Computed values

ωB97M-V without VV10//ωB97X-D3(BJ) gives gaseous NbOCl2 (name: dichlorooxoniobium) (remark: not checked against measurements) an isotropic static electronic polarizability of 10.4 Å³.
ωB97M-V without VV10//ωB97X-D3(BJ) predicts that gaseous NbCl5(PH3) (name: pentachloro(phosphine)niobium) (remark: not checked against measurements) has an isotropic static electronic polarizability of 22.4 Å³.
ωB97M-V without VV10//ωB97X-D3(BJ) gives gaseous Cu(CO) (name: carbonylcopper) (remark: not checked against measurements) an isotropic static electronic polarizability of 11.2 Å³.
ωB97M-V without VV10//ωB97X-D3(BJ) predicts that gaseous NFCl (name: chlorofluoronitrogen) (remark: not checked against measurements) has an isotropic static electronic polarizability of 4.08 Å³.
ωB97M-V without VV10//ωB97X-D3(BJ) predicts that gaseous BCl(AsH3) (name: (arsine)chloroboron) (remark: not checked against measurements) has an isotropic static electronic polarizability of 10.9 Å³.
ωB97M-V without VV10//ωB97X-D3(BJ) gives gaseous TaCl3(NMe2) (name: trichloro(dimethylamido)tantalum) (remark: not checked against measurements) an isotropic static electronic polarizability of 18.0 Å³.
ωB97M-V without VV10//ωB97X-D3(BJ) gives gaseous GaMe2Br (name: bromodimethylgallium) (remark: not checked against measurements) an isotropic static electronic polarizability of 11.4 Å³.
ωB97M-V without VV10//ωB97X-D3(BJ) gives gaseous BMe(NH2) (name: amido(methyl)boron) (remark: not checked against measurements) an isotropic static electronic polarizability of 6.56 Å³.
ωB97M-V without VV10//ωB97X-D3(BJ) predicts that gaseous Bi(OH) (name: hydroxobismuth) (remark: not checked against measurements) has an isotropic static electronic polarizability of 7.88 Å³.
ωB97M-V without VV10//ωB97X-D3(BJ) predicts that gaseous Co(CO)(NO)(N2) (name: carbonyl(dinitrogen)(nitrosyl)cobalt) (remark: not checked against measurements; spin-contaminated) has an isotropic static electronic polarizability of 11.8 Å³.
ωB97M-V without VV10//ωB97X-D3(BJ) predicts that gaseous i-C3F7 (name: heptafluoroisopropyl radical) (remark: not checked against measurements) has an isotropic static electronic polarizability of 6.56 Å³.
ωB97M-V without VV10//ωB97X-D3(BJ) predicts that gaseous Hf(NEt2)4 (name: tetrakis(diethylamido)hafnium) (remark: not checked against measurements) has an isotropic static electronic polarizability of 40.8 Å³.
ωB97M-V without VV10//ωB97X-D3(BJ) gives gaseous Mo(CNMe) (name: (methyl isocyanide)molybdenum) (remark: not checked against measurements; a ground state's spin is unsure) an isotropic static electronic polarizability of 16.6 Å³.
ωB97M-V without VV10//ωB97X-D3(BJ) predicts that gaseous SiH3Ph (name: phenylsilane) (remark: not checked against measurements) has an isotropic static electronic polarizability of 14.6 Å³.
ωB97M-V without VV10//ωB97X-D3(BJ) gives gaseous SbHF2 (name: difluorohydridoantimony) (remark: not checked against measurements) an isotropic static electronic polarizability of 5.83 Å³.
ωB97M-V without VV10//ωB97X-D3(BJ) predicts that gaseous BaF2 (name: barium difluoride) (remark: not checked against measurements) has an isotropic static electronic polarizability of 4.64 Å³.
ωB97M-V without VV10//ωB97X-D3(BJ) predicts that gaseous MoClI (name: chloroiodomolybdenum) (remark: not checked against measurements) has an isotropic static electronic polarizability of 14.1 Å³.
ωB97M-V without VV10//ωB97X-D3(BJ) gives gaseous GaMe(OtBu) (name: (tert-butoxo)(methyl)gallium) (remark: not checked against measurements) an isotropic static electronic polarizability of 15.7 Å³.
ωB97M-V without VV10//ωB97X-D3(BJ) gives gaseous BEtCl2 (name: dichloro(ethyl)borane) (remark: not checked against measurements) an isotropic static electronic polarizability of 9.95 Å³.
ωB97M-V without VV10//ωB97X-D3(BJ) gives gaseous AlH2(OSiMe3) (name: dihydrido(trimethylsiloxo)aluminium) (remark: not checked against measurements) an isotropic static electronic polarizability of 13.8 Å³.
ωB97M-V without VV10//ωB97X-D3(BJ) predicts that gaseous CuI2 (name: copper diiodide) (remark: not checked against measurements) has an isotropic static electronic polarizability of 31.9 Å³.
ωB97M-V without VV10//ωB97X-D3(BJ) gives gaseous C5Me5 (name: pentamethylcyclopentadienyl radical) (remark: not checked against measurements) an isotropic static electronic polarizability of 18.3 Å³.
ωB97M-V without VV10//ωB97X-D3(BJ) predicts that gaseous RuS3 (name: ruthenium trisulfide) (remark: not checked against measurements) has an isotropic static electronic polarizability of 15.8 Å³.
ωB97M-V without VV10//ωB97X-D3(BJ) predicts that gaseous PdCp(allyl) (name: (allyl)(cyclopentadienyl)palladium) (remark: not checked against measurements) has an isotropic static electronic polarizability of 18.9 Å³.